Computed values

With HSE06, we obtain for Al on Hf's site next to Al on Hf's site in monoclinic HfO2 in P21/c (net spin 1 μB at charge -1 and 0 μB at charge -2, in a metastable form at charge -1) (remark: one charge is never the lowest (negative U); the host also self-traps holes; such energies were too low in their lab check) a Franck-Condon photoionization energy for hole release from charge -1 of 2.73 eV. With r²SCAN, we obtain for the titanium vacancy in anatase titania in No. 141 (spin magnetic moments of 2 and 1 μB in charge states 0 and -1, respectively, metastable in charge state 0) (remark: one charge is never the lowest (negative U); the host also self-traps holes; such energies were too low in their lab check) a Franck-Condon photoionization energy for hole release from charge 0 of 2.24 eV. Calculations on F on O's site next to interstitial H in HfZrO4 in Pc (on the O site with 1 Hf + 2 Zr neighbours at a mean 2.11 Å, net spin 1 μB at charge -1 and 0 μB at charge -2) with HSE06 (remark: one charge is never the lowest (negative U); such energies were too low in their lab check) yield a vertical photoionization energy for electron emission from charge state -2 of 1.95 eV. With HISS, we obtain for the complex formed by phosphorus replacing silicon and the silicon vacancy in zinc-blende SiGe (alloy with ordered site occupancy, spin-only moment 1 μ_B at charge state -2, 0 μ_B at charge state -3) (remark: the same atoms are lower as another defect; such values missed their lab check) a vertical photoionization energy for electron emission from charge state -3 of 0.19 eV and a vertical emission energy for radiative capture of a hole by the defect in charge state -3 of 1.16 eV. With HSE06, we obtain for interstitial F next to interstitial H in bixbyite In2O3 in Ia-3 (net spin 1 μB at charge +1 and 0 μB at charge 0) (remark: the host also self-traps holes; such energies were too low in their lab check) a Franck-Condon photoionization energy for hole release from charge +1 of 1.31 eV. Calculations on magnesium replacing zirconium in m-zirconium dioxide (total magnetization (μB): 1 for q = +1, 0 for q = 0) with HSE06 (remark: the same atoms are lower as another defect; the host also self-traps holes; such energies were too low in their lab check) yield a Franck-Condon photoionization energy for hole release from charge +1 of 2.18 eV. With DD-r2SCAN, we obtain for Ag on Zn's site next to a vacancy of O in wurtzite ZnO in P63mc (net spin 0 μB at charge +1 and 1 μB at charge 0) (remark: one charge is never the lowest (negative U); such values missed their lab check) a vertical photoionization energy for electron emission from charge state 0 of 2.24 eV and a vertical emission energy for radiative capture of a hole by the defect in charge state 0 of 1.11 eV. Calculations on the complex formed by substitutional zinc and carbon in an interstitial position in diamond cubic silicon (spin magnetic moments of 0 and 1 μB in charge states 0 and -1, respectively, metastable in charge state -1) with DD-r2SCAN (remark: it has rearranged away from the named sites; the same atoms are lower as another defect; such values missed their lab check) yield a vertical photoionization energy for electron emission from charge state -1 of 0.11 eV and a vertical emission energy for radiative capture of a hole by the defect in charge state -1 of 1.03 eV. With HISS, we obtain for the complex formed by nitrogen replacing carbon and oxygen replacing carbon in 4H-silicon carbide (h and k C sites, moment 1 μB for q = 0 and 0 μB for q = -1, metastable structure for q = 0) (remark: one charge is never the lowest (negative U); it has rearranged away from the named sites; such values missed their lab check) a vertical photoionization energy for electron emission from charge state -1 of 1.31 eV and a vertical emission energy for radiative capture of a hole by the defect in charge state -1 of 2.37 eV. With HSE06, we obtain for an oxygen interstitial in beta-gallium(III) oxide in No. 12 (spin magnetic moments of 1 and 0 μB in charge states -1 and -2, respectively, metastable in charge state -2) (remark: one charge is never the lowest (negative U); such energies were too low in their lab check) a vertical photoionization energy for electron emission from charge state -2 of 3.05 eV.